Computed values

Formula, Symmetry, System, Functional, Remark, Result
MgZnSeS, R3m, -, r2SCAN, -, mean onsite force constant of the magnesium atoms 110 N/m; mean onsite force constant of the zinc atoms 100 N/m; mean onsite force constant of the selenium atoms 131 N/m; mean onsite force constant of the sulfur atoms 135 N/m
TlZnPO4, P21, -, HSE06, -, electronic dielectric constant 3.13; RI 1.77; birefringence Δn 0.002; sub-bandgap reflectance 0.077; electronic polarisability 10.4 Å³ per formula unit
yttrium tetraboride, "P4/mbm, No. 127", CB electrons, HSE06 with spin–orbit coupling, -, maximum power factor per unit relaxation time (PF/τ) at room temperature 0.13 ×10¹⁰ W/(m K² s); maximum power factor per unit relaxation time (PF/τ) at 600 K 0.71 ×10¹⁰ W/(m K² s); maximum power factor per unit relaxation time (PF/τ) at 900 K 1.7 ×10¹⁰ W/(m K² s)
AgInS₄Sn, "Imma, No. 74", -, r2SCAN with spin–orbit coupling, "The undoped crystal's own electrons and holes change the coefficient by 10 μV/K or more up to 10¹⁹ per cm³ at 900 K, and the second set's often at heavier doping and lower temperature too. Those values hang on the gap, and on giving electrons and holes the same relaxation time. r2SCAN usually makes a gap too narrow. HSE06 gives these bands a gap of 1.45 eV", intrinsic carrier density at 600 K 9.1e+15 per cm³; intrinsic carrier density at 900 K 4e+17 per cm³
Er2ZnS4, Pnma, -, r2SCAN, -, average phonon frequency of the Er atoms 102 1/cm; average phonon frequency of the Zn atoms 146 1/cm; average phonon frequency of the S atoms 242 1/cm
Ba₆F₂₆Mg₇, "Immm, No. 71", at a temperature of 300 K, r2SCAN, -, size of cubic forces relative to harmonic forces in per cent for classical thermal motion 19; percent of heat-carrying phonon scattering due to four-phonon processes 26; Wigner coherence term as a percentage of total κL 59
AlAs₈In₇, "F4̄3m, No. 216", -, r2SCAN and r2SCAN+rVV10, -, electronic dielectric constant 12.0; phonon contribution to the static permittivity 2.74; RI 3.46; birefringence Δn 0.000; sub-bandgap reflectance 0.304; electronic polarisability 82.1 Å³ per formula unit
Ca5(AsO4)3F, P-1, electrons, r2SCAN with spin–orbit coupling, -, maximum power factor per unit relaxation time (PF/τ) at room temperature 2.9 ×10¹⁰ W/(m K² s); maximum power factor per unit relaxation time (PF/τ) at 600 K 7.9 ×10¹⁰ W/(m K² s); maximum power factor per unit relaxation time (PF/τ) at 900 K 14 ×10¹⁰ W/(m K² s)